{"formula": "ordered RuGe₀.₂₅Si₀.₇₅", "sg": "R3", "xc": "HSE06", "calculated band gap [eV]": 0.70}
{"formula": "MoNbS₂Se₂", "sg": "Pm", "xc": "PET-MAD-S 1.6 (machine-learned potential)", "remark": "doubtful: it includes the strain energy of another functional's geometry", "formation enthalpy [eV atom⁻¹]": -0.97}
{"formula": "PI3", "case": "sheet", "xc": "PBEsol", "electron band mass [m_e]": 0.43}
{"formula": "Ge2STe", "sg": "Cm", "xc": "PBE", "remark": "doubtful", "direction-averaged hole mass mh (harmonic mean) [m_e]": 0.318}
{"formula": "ordered Si₀.₅Ge₀.₅", "sg": "P3m1", "case": "under uniaxial strain of +1.2% in the [112̄0] direction", "xc": "LDA", "ΔE vs. the undeformed cell [meV per atom]": 1.444, "σ (uniaxial, tension positive) [GPa]": 1.863}
{"formula": "AlGaIn₃N₂Sb₃", "sg": "Cm", "xc": "r²SCAN", "remark": "doubtful: it includes the strain energy of another functional's geometry", "formation enthalpy [eV atom⁻¹]": -0.08}
{"formula": "MnTiO3", "sg": "R3c", "case": "+1.5% biaxial strain in the (0001) plane", "xc": "r²SCAN", "lattice strain perpendicular to the (0001) planes [%]": -1.295}
{"formula": "ordered Rb₁.₅K₁.₅AgO", "sg": "P4̄m2", "xc": "PBE+D4", "remark": "doubtful: the gap is so narrow that the bands may be crossed or inverted", "calculated band gap [eV]": 0.13}
{"formula": "Ga₆InSb₇", "sg": "Imm2", "xc": "r²SCAN+D3(BJ)", "calculated min. direct gap [eV]": 0.348}
{"formula": "AsK₄PZn", "sg": "R3m", "case": "under uniaxial strain of +3% in the [112̄0] direction", "xc": "r²SCAN", "electron band mass [m_e]": 0.28}
{"formula": "cubic O₂Zr", "case": "at a pressure of 5 GPa", "xc": "WC", "direction-averaged hole mass mh (harmonic mean) [m_e]": 0.705}
{"formula": "BInN₃Sc", "sg": "P3m1", "xc": "PBEsol", "direction-averaged hole mass mh (harmonic mean) [m_e]": 0.641}
{"formula": "Ba2ScTaO6", "sg": "Pmm2", "xc": "MACE-MPA-0 (machine-learned potential)", "remark": "without LO-TO splitting", "maximum zone-center phonon frequency (no LO-TO splitting) [1/cm]": 734}
{"formula": "Fe₃Li₂O₈Te", "sg": "P6₃mc", "case": "+2.25% (0001) biaxial strain, out-of-plane dimension fixed", "xc": "PBE", "net spin moment [μB per atom]": 0.98}
{"formula": "BaSi6N8", "sg": "Imm2", "case": "+1% biaxial strain in the (100) plane, other dimensions held", "xc": "r²SCAN", "direction-averaged hole mass mh (harmonic mean) [m_e]": 1.621, "ΔE vs. the undeformed cell [meV per atom]": 2.947, "mean biaxial stress (tension positive) [GPa]": 4.275}
{"formula": "ordered Sn₀.₅Si₀.₅O₂", "sg": "Cmmm", "xc": "PW91", "minimum optical phonon frequency ω_min at the Γ point (imaginary modes negative) [1/cm]": 143.2}